Calculated properties

Compound & Space group & Method & Result \\
\hline
Sc-W-Mo compound ScW₂Mo₃ & P4/mmm & DFT-r2SCAN & interband imaginary permittivity ε″ at 3 eV 18; interband imaginary permittivity ε″ at 5 eV 17 \\
LaSbP₂ & Cm & DFT-r2SCAN & La 5d PDOS at EF (states/eV/La atom) 0.003; La 4f PDOS at EF (states/eV/La atom) 0.002; Sb 5s PDOS at EF (states/eV/Sb atom) 0.003; Sb 5p PDOS at EF (states/eV/Sb atom) 0.012; P 3p PDOS at EF (states/eV/P atom) 0.007 \\
Mn-Pd-Zn compound MnPd₅Zn₂ & I4/mmm & DFT-r2SCAN & plasma frequency ωp 3.78 eV; Fermi velocity vF (rms) 6.51 ×10⁵ m/s; electrical resistivity times electron MFP 25.2 ×10⁻¹⁶ Ω m²; lowest Drude plasma frequency 3.29 eV; ħω_p (max) 4.01 eV; ρλ product along the best axis 22.6 ×10⁻¹⁶ Ω m² \\
Ba2GeS5 & Cm & r2SCAN+rVV10 & C44 10.4 GPa; C55 11.5 GPa; C66 14.2 GPa; C15 -2.3 GPa; C25 -1.6 GPa; C35 10.1 GPa \\
C₂₀H₁₅FN₂O₂ & P-1 & r2SCAN+rVV10 & average Bader volume of C 9.8 Å³; average Bader volume of H 6.7 Å³; average Bader volume of O 13.6 Å³; average Bader volume of N 14.8 Å³; average Bader volume of F 14.8 Å³ \\
Ba6PtAs2N & P21/c & r2SCAN+rVV10 & DOS at EF with SOC 0.10 per eV per atom \\
calcium palladium arsenide CaPdAs₂ & Cmcm & DFT-r2SCAN & shear modulus 17.1 GPa; Young's modulus 47.1 GPa; transverse contraction ratio 0.37; density 5.83 g/cc; modulus of hydrostatic compression 53.9 GPa; universal anisotropy factor AU 23 \\
Nb-Ni-Ga compound NbNi₁₂Ga₃ & P4/mmm & DFT-r2SCAN & per-atom electron population of the occupied Ga(4p) states 2.5; DOS-weighted average of E − EF over occupied Ga 4p states -4.32 eV \\